DFT results

Crystal  Space group  Case  Method  Result  experiment
cubic AlSb  -  -  PBE0@PBE  calculated energy band gap 2.4 eV  band gap = 1.62 eV (zincblende)
Ga5InN6  R3  -  MACE-MPA-0 (machine-learned potential)  V/N 12 Å³ per atom  -
ScSbO4  I41/amd  -  DFT-PBEsol  lowest optical-branch frequency at the BZ center (negative for an imaginary mode) 42.58 cm-1; ⟨ε_∞⟩ 4.864; zero-frequency electronic refractive index (directional average) 2.205; double refraction (n_e − n_o) 0.239  -
Hf2GeSn  R3m  -  DFT-PBEsol  near-Fermi-level density of states (DOS, window half-width ≈ 0.2 eV) 0.594 states/eV per atom; average Fermi velocity 2.748 10⁵ m/s  -
CdHgSTe  Pmm2  -  PET-MAD-S 1.6 (machine-learned potential)  isotropic shear modulus μ (Hill approximation) 10.52 GPa; VRH-averaged elastic modulus E 29.32 GPa; isotropic Poisson ratio (VRH) 0.394; longitudinal wave speed c_L in a polycrystal 3.045 km s⁻¹; polycrystalline shear wave velocity 1.276 km s⁻¹; θ_D from elastic constants 137.7 K  -
ZrTiIr4  F-43m  at 20 GPa  BLYP  near-Fermi-level density of states (DOS, window half-width ≈ 0.2 eV) 1.028 states/eV per atom  -
Ti4NbN5  R-3m  +3% uniaxial strain along [0001], other dimensions held  SevenNet-0 (machine-learned potential)  strain-induced change in total energy 9.912 meV atom⁻¹; uniaxial stress (tension positive) 10.84 GPa  -
WAg  Cmme  -  DFT (LDA)  unit-cell parameter a 3.119 Å; b-axis lattice constant 4.394 Å; lattice constant c 9.190 Å; D_calc 15.39 g/cc; mean NN distance 2.688 Å  -